When a pair made of a Li substitutional on Al and a Ge substitutional on Al (Li_Al–Ge_Al) in wurtzite AlN in P63mc (charge 0, spin 1/2, about Cs symmetry, nucleus: Li with 4 N at 1.94 to 2.33 Å, part of the defect, 2.33 Å from the atom with the most spin) is calculated with PBEsol on HSE06 geometries, the isotropic ⁷Li hyperfine coupling a is -2.59 MHz, the axial ⁷Li hyperfine coupling b (A∥ = a + 2b) is 1.95 MHz, the quadrupole coupling eQVzz/h of ⁷Li is -0.34 MHz and the net spin on the atom (in its Voronoi cell) is 0.024 electrons.